{"formula": "the aqueous oxidation of the Si-H bond of Si(SiH3)2F-H (a cluster model of silicon) by H2O2 with HCl", "case": "3 further explicit waters, etchant at 1 mol/L, its parts already together, multistep oxidation", "xc": "ωB97M-V/SMD//B3LYP-D4", "remark": "this method missed its lab check", "electronic complexation energy (reactant complex minus separated reactants) [kJ/mol]": -39.0, "electronic energy of TS1 (Si–O bond formation and H transfer) relative to the separated reactants [kJ/mol]": 13.5, "E_elec rel. to isolated reactants (INT, adduct) [kJ/mol]": 12.8, "ΔE_el of the second saddle point vs. separated reactants, H-O forms, Si-H breaks and O-O breaks [kJ/mol]": 63.1, "ΔE_elec of the product complex vs. separated reactants [kJ/mol]": -488.3}
{"formula": "GeO2 in the amorphous state", "case": "one H2 molecule", "xc": "transition-state theory on r2SCAN+rVV10", "remark": "not checked against measurements; a learned potential made the glass; uncertain by an order of magnitude or more; a real film may be far more permeable; in some cells one of the path's saddles is unconfirmed, so the barrier may be too low, or the top is approximate, as no saddle converged", "5-cell median of log₁₀ permeability at 25 °C in the dilute limit, with permeability in mol·m/(m²·s·Pa)": -18.2, "5-cell median of log₁₀ permeability at 200 °C in the dilute limit, with permeability in mol·m/(m²·s·Pa)": -16.4, "5-cell median of log₁₀ permeability at 400 °C in the dilute limit, with permeability in mol·m/(m²·s·Pa)": -15.4}
{"formula": "In-Ga-Zn oxide (amorphous, 3:1:1 metal atomic ratio)", "case": "Ga atom (neighbours O at 1.84, 1.85 and 1.92 Å; nearest metal In at 2.98 Å; 1.63 Å from the defect) with the most spin in its sphere at an O vacancy with one H 2.9 Å away (charge 0; as H on metal; the missing O was bonded to 2 In, 1 Ga and 1 Zn; the metals nearest to the vacant site are Ga at 1.6 Å, In at 2.2 Å, In at 2.3 Å, Zn at 2.4 Å and Ga at 3.2 Å)", "xc": "HSE06 on r2SCAN geometries", "remark": "not checked against measurements; a learned potential made the glass; the structure isn't a minimum in HSE06; it may ionize in a larger cell; this method's Ga and In couplings were 30 to 70% too small in two measured radicals; the isotropic part lacks core polarization; this form is never the stable one in HSE06", "⁶⁹Ga isotropic HFC constant [MHz]": 2527, "smallest-magnitude principal value of the ⁶⁹Ga hyperfine tensor [MHz]": 2452, "⁶⁹Ga hyperfine principal value (intermediate in magnitude) [MHz]": 2455, "⁶⁹Ga hyperfine tensor eigenvalue of greatest magnitude [MHz]": 2673}
{"formula": "transition state of the gas-phase protolysis MgCp2 + N2H4 → Mg(NH2NH)Cp + CpH", "case": "on the singlet potential energy surface", "xc": "ωB97X-D3(BJ)", "abs(ν_imag) [1/cm]": 572, "Σq_Hirshfeld (atoms of reactant 1) [e]": 0.10}
{"formula": "α-quartz-type SiO2(10-10) with a vicinal silanol density of 7.6 per nm²", "case": "C atom (bonded to 3 H and Al; C-Al 1.96 Å) of intact adsorbed AlMe2Cl, at a coverage of 0.76/nm²", "xc": "r2SCAN on r2SCAN+rVV10 geometries", "ground-state QTAIM charge of C [e]": -0.67, "Bader charge of C with the core hole (hole charge included) [e]": -1.37, "ΔN_Bader of the adsorbate (core-hole state minus ground state, overestimates charge transfer)": 0.08}
{"formula": "single nickel adatom on tungsten (110) subjected to 1.5% in-plane biaxial compression", "xc": "r2SCAN+rVV10", "distance to the closest W atom at the energetically most favorable site [Å]": 2.39, "adatom height at the lowest-energy site, relative to the outermost atom of the clean surface [Å]": 1.79, "QTAIM (Bader) charge at the minimum-energy site [e]": -0.36, "adatom spin moment magnitude (Hirshfeld) at the preferred adsorption site [μ_B]": 0.00}
{"formula": "the reaction CH3CH2OH* → CH3CHOH* + H* on Mo(110) precovered with 10.7 CO per nm²", "case": "1.12 nm² cell", "xc": "RPBE//rev-vdW-DF2", "remark": "it binds differently on the clean surface", "ΔΔE_TS (covered − clean, each vs. gas phase) [eV]": 2.15}
{"formula": "single C atom interacting with a perfect free-standing monolayer of 1H-MoS2", "xc": "rev-vdW-DF2 on r2SCAN+rVV10 geometries", "remark": "r2SCAN+rVV10 missed the one such barrier measured; bonds of the sheet break open; partly strain, at r2SCAN+rVV10's lattice constant", "E(TS) − E(sheet) − E(free atom) for passage through the sheet [eV]": -1.81}
{"formula": "O interstitial near the SiO2/GaN(1-100) interface", "case": "5.4 Å into the GaN from interface 1, bonded to 4 Ga at charge +2, bonded to 1 Ga + 1 N at charge 0", "xc": "r²SCAN", "remark": "one site in one model; shallow levels aren't counted; includes a wider rearrangement of the stack; the defect moves or rebonds away from this site", "equilibrium trap charge state with the Fermi level at E_v of GaN [e]": 2, "charge state with the lowest formation energy for E_F at the CBM of GaN [e]": 0.00}
{"formula": "Hf(NEtMe)4 adsorbed on fluorinated bixbyite Y2O3(111), with 3.1 bridging F per nm²", "case": "coverage 0.52 per nm², intact", "xc": "r2SCAN+rVV10", "remark": "not checked against measurements", "adsorption energy (negative if bound) [eV]": -2.22}
{"formula": "antipolar orthorhombic (Pbca) HfO2 with Ag on 6.25% of the cation sites and compensating vacancies on 4.69% of the O sites", "case": "stress-free, one quasi-random Hf30Ag2O61 cell", "xc": "LDA", "remark": "not checked against measurements", "energy relative to the polar orthorhombic Pca2_1 phase [meV per formula unit]": -12.3}
{"formula": "the aqueous cleavage of the Si-O bond of Si(CH3)2-O in the ring Si(CH3)2O(SiH2O)2 (a cluster model of a low-k organosilicate) by H3PO4", "case": "3 further explicit waters, etchant at 1 mol/L, direct path with no adduct", "xc": "LC-ωPBE-D3(BJ)/SMD//B3LYP-D4", "remark": "this method missed its lab check", "activation free energy at 25 °C (largest rise from the reactants or any earlier minimum) [kJ/mol]": 94.2, "decadic logarithm of the Eyring–Polanyi rate per bond in s⁻¹ at 25 °C with etchant at 1 mol dm⁻³": -3.7}
{"formula": "silicon–hydrogen bond cleavage in SiH(OH)2-H by HF under aqueous conditions", "case": "1 M etchant, 3 more waters treated explicitly, associative channel", "xc": "ωB97M-V/SMD//B3LYP-D4", "remark": "this method missed its lab check", "electronic complexation energy (reactant complex minus separated reactants) [kJ/mol]": -32.6, "electronic energy change from the isolated reactants to the first TS (silicon–fluorine bond formation and 2 hydrogen transfers) [kJ/mol]": -0.4, "E_elec rel. to isolated reactants (INT, adduct) [kJ/mol]": -13.1, "relative electronic energy of TS2 (Si–H scission with H transfer, separated reactants = 0) [kJ/mol]": 14.6, "ΔE_elec of the product complex vs. separated reactants [kJ/mol]": -121.7}
{"formula": "amorphous In-Ga mixed oxide with a molar In-to-Ga ratio of 1:2", "case": "O atom (bonded to 2 In and 1 Ga; 2.99 Å from the defect) at an O vacancy holding two H (charge 0; as two H on metals; the missing O was bonded to 2 In and 1 Ga; nearest metals Ga at 1.9 Å, Ga at 2.7 Å, In at 2.9 Å, Ga at 3.2 Å and In at 3.3 Å)", "xc": "HSE06 on r2SCAN geometries", "remark": "such values missed their lab check; a learned potential made the glass", "nuclear quadrupole coupling constant C_Q of ¹⁷O [MHz]": 5.69}
{"formula": "oxygen interstitial (O_i) in a-In-Ga-Zn-O with In:Ga:Zn = 4:2:3", "case": "at a site where it rests at charge 0 as a peroxide ion, with O bonded to In at 2.14 Å, In at 2.25 Å, In at 2.34 Å, and O bonded to In at 2.15 Å, Fermi level at the conduction band minimum, against ½O2", "xc": "HSE", "remark": "a learned potential made the glass; not checked against measurements, and a related check on crystals missed; a single hole may be bound too weakly; one site in one model", "energy required to form the defect in charge state -1 [eV]": 0.72}
{"formula": "In-Ga-Zn oxide (amorphous, 1:1:4 metal atomic ratio)", "case": "O atom (bonded to 2 In and 1 Zn; to 2 In and 2 Zn without the defect; 3.18 Å from the defect) at an O vacancy (charge +2; the missing O was bonded to 1 In, 1 Ga and 2 Zn; nearest metals Zn at 2.6 Å, In at 2.6 Å, Ga at 2.7 Å, Zn at 2.8 Å and Ga at 3.2 Å)", "xc": "r²SCAN", "remark": "not checked against measurements; a learned potential made the glass; without the cell's charged background, about 0.2 eV higher per unit of positive charge; with the core hole its sign may differ", "initial-state O 1s core-level shift (CLS) from the mean O binding energy in the defect-free film [eV]": -0.02, "change in the atom's initial-state O 1s binding energy on introducing the defect [eV]": -0.54}